formula, symmetry, case, theory, remark, result
CoPtNi2Si5, Imm2, +1.5% biaxial strain parallel to (001), r²SCAN, -, d_max from Pt to its first coordination shell 2.733 angstrom; perpendicular strain ε_⊥ along the (001) normal -2.057 %
Ca2PtO4, Cmmm, under 12 GPa pressure, HSE06, -, d_max from Pt to its first coordination shell 2.031 angstrom; (V − V_0)/V_0 -8.973 %
Mo2RhPt, Cmmm, -, r²SCAN, -, d_max from Pt to its first coordination shell 2.783 angstrom
SnPt2Se6, C2/m, uniaxial strain ε = -0.5% along [010], r2SCAN+D3(BJ), -, d_max from Pt to its first coordination shell 2.517 angstrom; ⟨ε_⊥⟩ 0.140 %
Co3Pt2PdNi2, Pmmm, uniaxial strain ε = +1.2% along [001], r²SCAN, -, d_max from Pt to its first coordination shell 2.710 angstrom; ⟨ε_⊥⟩ -0.418 %
LaPtAu2, C2/c, uniaxial strain ε = +0.8% along [100], r²SCAN, -, d_max from Pt to its first coordination shell 3.142 angstrom; ⟨ε_⊥⟩ -0.307 %
ZrPtS4, P2/m, uniaxial strain ε = +0.5% along [001], r2SCAN+D3(BJ), -, d_max from Pt to its first coordination shell 2.437 angstrom; ⟨ε_⊥⟩ -0.109 %
Pt3Ni5Ge3Si5, Cm, under 9 GPa pressure, r²SCAN, -, d_max from Pt to its first coordination shell 2.809 angstrom; (V − V_0)/V_0 -4.596 %
MnFe3PtNi, Pmm2, at 7.5 GPa, PBEsol, doubtful, d_max from Pt to its first coordination shell 2.583 angstrom; (V − V_0)/V_0 -3.395 %
Ir7Pt, Fmm2, uniaxial strain ε = -1.5% along [001], r²SCAN, -, d_max from Pt to its first coordination shell 2.772 angstrom; ⟨ε_⊥⟩ 0.430 %
Fe5PtPdNi, Amm2, +1% biaxial strain parallel to (001), PBEsol, -, d_max from Pt to its first coordination shell 2.630 angstrom; perpendicular strain ε_⊥ along the (001) normal -1.394 %
CoPt3Ni4, Imm2, -, PBEsol, -, d_max from Pt to its first coordination shell 2.689 angstrom
V2Pt3, Immm, -1.5% biaxial strain parallel to (100), r²SCAN, -, d_max from Pt to its first coordination shell 2.767 angstrom; perpendicular strain ε_⊥ along the (100) normal 0.937 %
Pt2Ni3B2, C2/m, at 4.5 GPa, r²SCAN, -, d_max from Pt to its first coordination shell 2.215 angstrom; (V − V_0)/V_0 -1.749 %
IrPt5, C2/m, under 8 GPa pressure, r²SCAN, -, d_max from Pt to its first coordination shell 2.798 angstrom; (V − V_0)/V_0 -2.572 %
C10H14O4Pt, P-1, -0.8% biaxial strain parallel to (001), HSE06+D3, -, d_max from Pt to its first coordination shell 1.984 angstrom; perpendicular strain ε_⊥ along the (001) normal 0.516 %